Calculated properties

F-covered monoclinic ZrO2(-111), 18.0 F atoms/nm², reaction Zr* + 4 F* + 3 H2(g) → Zr vacancy + ZrH3F(g) + 3 HF(g) at a top Zr atom (originally bonded to already come out onto the surface, 6.4 Å from its site, and has 6 F), reconstructed surface, 1.33 nm² cell / r2SCAN+rVV10 (remark: this method missed its lab check on which materials etch; the surface has many rebuilt forms, and lower ones may exist; the surface is metastable, as it has a lower form) / net reaction energy per atom removed: 9.63 eV
Si nitride Si-N scission by H3PO4 (Si(NH2)3-NHSiH3 cluster, aqueous phase), associative attack at 1 molar etchant, with 3 more water molecules included explicitly / r2SCAN-D4/SMD//B3LYP-D4 (remark: this method missed its lab check; probably overstates the barrier, as another protonated group would leave first; ωB97M-V's Si-N barriers are far below those from measured etch rates) / ΔG‡(25 °C, largest rise from reactants or any earlier minimum): 43.2 kJ mol⁻¹ / log10(k_Eyring/s⁻¹) per bond at 25 °C with 1 mol/L etchant: 5.2
bare (100) face of TiN, MoOCl4 adsorbed on a full inhibitor layer of aniline (bound by aniline → C6H6N* + ½ H2; 4.5 per nm²), 1.78 nm² surface unit cell / transition-state theory on r2SCAN+rVV10 (remark: not checked against measurements; its electronic state is in doubt; the adsorbed precursor is ionized, so this holds only at about one per cell; with estimated vibrations) / Arrhenius activation energy for molecular desorption (400 °C): 1.29 eV / log10 of the pre-exponential factor for molecular desorption in s⁻¹ at 400 °C: 16.6 / log10 k_des (k_des in s⁻¹) for desorption of the intact molecule at 250 °C: 4.1 / log10 k_des (k_des in s⁻¹) for desorption of the intact molecule at 400 °C: 6.9 / log10 k_des (k_des in s⁻¹) for desorption of the intact molecule at 550 °C: 8.6
single Fe atom on a pristine 2D InSe sheet, one monolayer thick and freestanding / rev-vdW-DF2 on r2SCAN+rVV10 geometries (remark: the same calculation in r2SCAN+rVV10 missed its lab check) / E_ads at the most favorable site, referenced to the isolated atom, positive for binding: 2.81 eV
W5Si3 (space group I4/mcm), W_Si-V_Si pair / RPBE + transition-state theory with r2SCAN vibrations (remark: the same calculation in r2SCAN missed its lab check on diffusion in compounds; a lower path may exist) / base-10 logarithm of the point-defect diffusivity (cm²/s) at 300 °C for migration within the basal plane: -43.2
amorphous In-Ga-Zn-O (In:Ga:Zn = 3:2:1), O atom (bonded to 2 In, 1 Ga and 1 Zn; 2.40 Å from the defect) at an O vacancy holding one H (charge +1; as H on metal; the missing O was bonded to 2 In and 2 Ga; nearest metals In at 2.0 Å, Ga at 2.3 Å, In at 2.3 Å, Ga at 2.4 Å and In at 2.9 Å) / HSE06 on r2SCAN geometries (remark: such values missed their lab check; a learned potential made the glass) / ¹⁷O C_Q: 2.90 MHz
gaseous NbF5(PH3), name: pentafluoro(phosphine)niobium / r2SCAN-D4//ωB97X-D3(BJ) (remark: not checked against measurements) / vertical ionisation energy (VIE): 11.37 eV / VEA: 0.61 eV / EA_ad: 1.42 eV / VDE of the anion: 1.95 eV
wurtzite AlN doped with 16.7% La on the cation sites, zero external stress, random alloy modelled by one Al40La8N48 SQS / LDA / clamped static relative permittivity perpendicular to the c axis: 11.71 / static relative permittivity ε_r along c at constant strain: 13.69